Computed values

[PBEsol ΔSCF on r2SCAN+rVV10 geometries] amorphous HfO2 surface with OH at an areal density of 6.7 nm⁻², C atom (bonded to 3 H and S) of intact adsorbed MeSH, at a coverage of 0.84/nm² (remark: its lab check passed, but had no case like this; one small patch, and a learned potential made the glass): C 1s XPS binding energy referred to the vacuum level of the surface before adsorption and calibrated to a single measured peak = 290.28 eV
[PBEsol ΔSCF on r2SCAN+rVV10 geometries] α-cristobalite SiO2(101) surface with 2.4 OSi(CH3)3 and 2.4 OH groups per nm², surface C atom (bonded to 3 H, and to N of the adsorbate; 0.4 Å below the adsorbate-free surface's top heavy atom) beside reacted N2O (turned into CH3N2O (with CH3 from the slab, on Si)), at a coverage of 0.61/nm² (remark: its lab check passed, but had no case like this; one of several forms of this termination; other products may be lower): C 1s XPS binding energy referred to the vacuum level of the surface before adsorption and calibrated to a single measured peak = 290.69 eV
[PBEsol ΔSCF on r2SCAN+rVV10 geometries] clean Rh(111) surface, C atom (in C8H10O2Ru; bonded to 3 H and C; one of 2 alike) of the adsorbed product of the step Ru(dmbd)(CO)3 → Ru(dmbd)(CO)2* + CO* (dmbd = 2,3-dimethylbutadiene), at a coverage of 1.01/nm² (remark: its lab check passed, but had no case like this; the product may have lower forms; a charge-transfer final state, so the main line may lie higher): C 1s core-level binding energy relative to EF (calibrated against one experimental peak) = 284.26 eV
[RPBE ΔSCF on r2SCAN+rVV10 geometries] clean Ir(111) surface, C atom (bonded to 3 H and Si; one of 3 alike) of intact adsorbed SiMe3(NMe2), at a coverage of 0.98/nm² (remark: its lab check passed, but had no case like this): C 1s core-level binding energy relative to EF (calibrated against one experimental peak) = 283.81 eV